DFT results

crystal	space group	case	functional	Mössbauer isomer shift (IS) of iron-57 [mm/s]
Fe2AlO6	P321	element: Fe	r²SCAN, calibrated	-0.07